{"formula": "MnCo3GaAl", "sg": "P3m1", "xc": "r2SCAN", "net magnetic moment μ [μ_B/atom]": 0.00}
{"formula": "FeSc2RuTe6", "sg": "Pm", "xc": "r2SCAN+rVV10", "remark": "the magnetic order is undecided", "net magnetic moment μ [μ_B/atom]": 0.01}
{"formula": "Ni2Sb2Te5", "sg": "P3", "xc": "r2SCAN", "net magnetic moment μ [μ_B/atom]": 0.00}
{"formula": "Au2ScRuO6", "sg": "Pn-3", "xc": "r2SCAN", "net magnetic moment μ [μ_B/atom]": 0.20}
{"formula": "Lu3CuO6", "sg": "Ibca", "xc": "r2SCAN+U", "net magnetic moment μ [μ_B/atom]": 0.00}
{"formula": "PrYCr4Si4", "sg": "P4/mmm", "xc": "r2SCAN", "remark": "4f moments left out", "net magnetic moment μ [μ_B/atom]": 0.00}
{"formula": "FeSn2Ge", "sg": "Cmce", "xc": "r2SCAN", "net magnetic moment μ [μ_B/atom]": 0.56}
{"formula": "BaAuInO4", "sg": "P-4", "xc": "r2SCAN", "net magnetic moment μ [μ_B/atom]": 0.00}
{"formula": "Ca4C3", "sg": "P-1", "xc": "r2SCAN", "remark": "the magnetic order is undecided", "net magnetic moment μ [μ_B/atom]": 0.07}
{"formula": "Au2Hf2O5", "sg": "P21/c", "xc": "r2SCAN+rVV10", "net magnetic moment μ [μ_B/atom]": 0.00}
{"formula": "WPt3", "sg": "I4/mmm", "xc": "r2SCAN", "net magnetic moment μ [μ_B/atom]": 0.00}
{"formula": "CuGeC", "sg": "P-3m1", "xc": "r2SCAN", "net magnetic moment μ [μ_B/atom]": 0.00}